crystal, space group, theory, result
AgInI2, I4/mcm, PBEsol, "C33 35.60 GPa; C44 8.77 GPa; ω_max(Γ) of the simulation cell 138.0 1/cm; Hill-averaged Poisson ratio 0.334; speed of sound (longitudinal, polycrystalline) 2.375 km/s; polycrystalline transverse sound velocity 1.187 km/s"
WMoGe2Si2, P4mm, PBE, "C33 405.4 GPa; C44 168.9 GPa; Hill-averaged Poisson ratio 0.174; speed of sound (longitudinal, polycrystalline) 6.588 km/s; polycrystalline transverse sound velocity 4.138 km/s; θ_D from elastic constants 556.1 K"
In3PSb2, P3m1, PBEsol, C33 90.56 GPa; C44 20.04 GPa
SrZrO2, R3m, PBEsol, "C33 100.0 GPa; C44 30.83 GPa; Hill-averaged Poisson ratio 0.299; speed of sound (longitudinal, polycrystalline) 5.124 km/s; polycrystalline transverse sound velocity 2.745 km/s; θ_D from elastic constants 343.6 K"
ZnSiO3, R3c, PBEsol, "C33 382.3 GPa; C44 127.4 GPa; ω_max(Γ) of the simulation cell 812.7 1/cm; Hill-averaged Poisson ratio 0.255; speed of sound (longitudinal, polycrystalline) 8.927 km/s; polycrystalline transverse sound velocity 5.118 km/s"
HfWTe8, P422, PBEsol, C33 82.46 GPa; C44 12.05 GPa
Cd2HgSeTe2, P3m1, PBE+D3, C33 65.32 GPa; C44 10.61 GPa; Hill-averaged Poisson ratio 0.368
Al4PAs2Sb, P-42m, PBE, "C33 100.1 GPa; C44 48.26 GPa; ω_max(Γ) of the simulation cell 382.7 1/cm; Hill-averaged Poisson ratio 0.256; Vickers hardness predicted by an empirical model 5.704 GPa; speed of sound (longitudinal, polycrystalline) 5.742 km/s"
Tl2ClBr, R-3m, PBEsol, "C33 26.17 GPa; C44 15.14 GPa; Hill-averaged Poisson ratio 0.351; speed of sound (longitudinal, polycrystalline) 2.227 km/s; polycrystalline transverse sound velocity 1.066 km/s; θ_D from elastic constants 111.0 K"
TiW2CN2, P-6m2, PBEsol, "C33 868.8 GPa; C44 251.8 GPa; Hill-averaged Poisson ratio 0.204; speed of sound (longitudinal, polycrystalline) 7.546 km/s; polycrystalline transverse sound velocity 4.600 km/s; θ_D from elastic constants 704.0 K"
Ga2TeSe, P-6m2, r²SCAN+D4, C33 29.15 GPa; C44 7.87 GPa
Na2CdSnTe4, I-42m, PBEsol, C33 59.46 GPa; C44 9.27 GPa; Hill-averaged Poisson ratio 0.372
MoPI, P6_3mc, PBE+D3(BJ), C33 151.6 GPa; C44 44.75 GPa
ScCuTe2, P3m1, PBE, "C33 83.82 GPa; C44 22.19 GPa; Hill-averaged Poisson ratio 0.315; speed of sound (longitudinal, polycrystalline) 3.872 km/s; polycrystalline transverse sound velocity 2.011 km/s; θ_D from elastic constants 225.1 K"
Ti2TaWN2, P4mm, PBEsol, C33 288.8 GPa; C44 99.92 GPa
CdZnGe2O6, R3, PBE, "C33 102.8 GPa; C44 19.58 GPa; ω_max(Γ) of the simulation cell 650.5 1/cm; Hill-averaged Poisson ratio 0.307; speed of sound (longitudinal, polycrystalline) 4.982 km/s; polycrystalline transverse sound velocity 2.629 km/s"
CdAl2HfO6, P-3m1, PBE, C33 293.4 GPa; C44 75.12 GPa
LiCuClBr, P3m1, PBEsol, "C33 58.28 GPa; C44 5.86 GPa; Hill-averaged Poisson ratio 0.388; speed of sound (longitudinal, polycrystalline) 3.660 km/s; polycrystalline transverse sound velocity 1.564 km/s; θ_D from elastic constants 191.3 K"
K2O6BrCl, R3m, LDA, "C33 29.58 GPa; C44 20.44 GPa; ω_max(Γ) of the simulation cell 919.4 1/cm; mixing energy relative to KO3Br and KO3Cl in the R3m structure 11.52 meV/atom; Hill-averaged Poisson ratio 0.246; speed of sound (longitudinal, polycrystalline) 4.024 km/s"
CsRbMg2Br3I3, P-6m2, BLYP+D3, "C33 49.01 GPa; C44 6.08 GPa; ω_max(Γ) of the simulation cell 286.6 1/cm; Hill-averaged Poisson ratio 0.290; speed of sound (longitudinal, polycrystalline) 2.932 km/s; polycrystalline transverse sound velocity 1.595 km/s"
Cd3HgZnTe5, R3m, PBE, C33 64.92 GPa; C44 12.46 GPa
Li6CuAl, P-6m2, vdW-DF-C09, C33 70.96 GPa; C44 7.63 GPa; Hill-averaged Poisson ratio 0.338
Hf3TiC2N2, P4mm, PBE, C33 535.0 GPa; C44 172.2 GPa
Zr4AuP, P4/mcc, PBEsol, C33 198.3 GPa; C44 78.61 GPa
CdZrN2, R-3m, PBEsol, C33 280.6 GPa; C44 24.77 GPa; Hill-averaged Poisson ratio 0.347
HgTiN2, P3m1, PBE, "C33 238.0 GPa; C44 19.67 GPa; Hill-averaged Poisson ratio 0.378; speed of sound (longitudinal, polycrystalline) 4.662 km/s; polycrystalline transverse sound velocity 2.062 km/s; θ_D from elastic constants 282.9 K"
Bi2TeSe, P3m1, PBE+D3(BJ), C33 52.41 GPa; C44 35.72 GPa
Ga2AlPSb2, P3m1, PBEsol, C33 123.0 GPa; C44 29.17 GPa
In4Al4P4Sb3As, R3m, PBE, C33 109.0 GPa; C44 26.36 GPa; ω_max(Γ) of the simulation cell 405.4 1/cm
BaCa2NSb, P4/mmm, PBE, C33 92.00 GPa; C44 29.18 GPa; Hill-averaged Poisson ratio 0.197
Nb3CN2, P-6m2, PBE, "C33 759.8 GPa; C44 156.1 GPa; Hill-averaged Poisson ratio 0.245; speed of sound (longitudinal, polycrystalline) 8.250 km/s; polycrystalline transverse sound velocity 4.795 km/s; θ_D from elastic constants 709.3 K"
Ge4Te3Se, R3m, PBEsol, "C33 49.93 GPa; C44 38.16 GPa; ω_max(Γ) of the simulation cell 155.2 1/cm; Hill-averaged Poisson ratio 0.220; speed of sound (longitudinal, polycrystalline) 3.696 km/s; polycrystalline transverse sound velocity 2.213 km/s"